{"formula": "freestanding (112)-oriented tetragonal Hf₀.₅Zr₀.₅O₂ (P42/nmc) thin film with a thickness of 8 cation layers", "case": "hkl relative to a 3.6 Å × 3.6 Å × 5.2 Å cell, alternating Hf and Zr cation planes, each surface covered with 1 H₂O per 37 Å² cell", "xc": "one-shot HSE06 on r²SCAN+rVV10 orbitals and geometries", "remark": "not checked against measurements", "E_rel of the parent crystal (reference: bulk monoclinic P21/c) [meV per cation]": 125.9}
{"formula": "a free-standing (111) film of 5 cation layers cut from polar orthorhombic (Pca21) ZrO2", "case": "polar axis c, with 1 × (3 O replaced by 2 N) on each face per 46 Å² cell", "xc": "PBEsol on r²SCAN+rVV10 geometries", "remark": "not checked against measurements", "E_rel of the parent crystal (reference: bulk monoclinic P21/c) [meV per cation]": 52.3}
{"formula": "freestanding (101)-oriented tetragonal HfO₂ (P42/nmc) thin film with a thickness of 2 cation layers", "case": "4 oxygen per 45 Å² of each face exchanged for 2 fluorine apiece, indices for lattice parameters 3.6, 3.6 and 5.2 Å", "xc": "r²SCAN+rVV10", "remark": "not checked against measurements", "E_rel of the parent crystal (reference: bulk monoclinic P21/c) [meV per cation]": 127.8}